Compound & Space group & Method & Remark & Highest Γ-point phonon frequency [cm⁻¹] \\
\hline
HfSi$_{2}$Zr & No. 11 & GGA-PBE & without LO-TO splitting & 392 \\
CoMnTi$_{2}$ & No. 123 & SevenNet-l3i5 (machine-learned potential) & without LO-TO splitting & 267 \\
N$_{5}$Sc$_{4}$Y & No. 12 & GGA-PBEsol & without LO-TO splitting & 612 \\
N$_{3}$Sc$_{2}$Y & No. 71 & PET-OMat-S (machine-learned potential) & without LO-TO splitting & 531 \\
CdMg$_{4}$Se$_{5}$ & No. 160 & GGA-PBE & without LO-TO splitting & 314 \\
MoN$_{2}$Ti & No. 187 & GGA-PBEsol & without LO-TO splitting & 606 \\
Hf$_{2}$N$_{5}$NbTi$_{2}$ & No. 44 & SevenNet-0 (machine-learned potential) & without LO-TO splitting & 526 \\
IrPtSi$_{2}$ & No. 11 & SevenNet-l3i5 (machine-learned potential) & without LO-TO splitting & 399 \\